Calculated properties

| crystal | space group | system | theory | remark | formation energy (E_F = E_g/2) [eV] |
|---|---|---|---|---|---|
| Li4TaNb3O12 | R3 | Ti on Nb's site, site 3a at 0 0 0.86, in the growth that favours it most | r2SCAN with HSE06 band edges | - | 0.51 |
| Bi6SeO12 | R-3 | Pb at the Bi position (Pb_{Bi}), in equilibrium with the phases into which the crystal would decompose | r2SCAN with HSE06 band edges | - | 0.25 |
| Ag2PO3F | C2/c | Cd on Ag's site, site 4a at 0 0 0, in the growth that favours it most | r2SCAN with HSE06 band edges | further charges may be stable | 0.61 |
| ordered Hf0.875Zr0.125O2 | P-1 | Nb at the Hf position (Nb_{Hf}), site 2i at 0.33 0.09 0.97, in the growth that favours it most | r2SCAN with HSE06 band edges | - | -0.61 |